First-principles data

Crystal  Symmetry  Case  Functional  Magnetic moment per atom [μB/atom]
TaFeSi  Pnma  (100) surface, 9.2 Å film  r²SCAN+rVV10  0.63
Fe3 Mn1 Ni3 Pt1 (0 1 0) surface  Imm2  thickness t = 9.0 Å  HISS  2.11